DFT results

EuCdSn(10-10) (P63mc), 16.9 Å thin film / HSE06 (remark: doubtful: it includes the strain energy of another functional's geometry) / surface energy: 1.06 J/m2
V4Rh(001) (C2/m), 13.1 Å thin film / HSE06 / work function: 3.89 eV
Ge6Si5C (Pmm2), silicon-site aluminum (site 2 of 5), 1 out of 20 / MS-PBEl (remark: doubtful: it includes the strain energy of another functional's geometry) / substitution energy: -0.32 eV
Mo2Si (I4/mcm), neutral vacancy on the silicon sublattice, calculated in a cell of 24 atoms / HISS / density of states within about 0.4 eV of the Fermi level: 0.508 states/eV per atom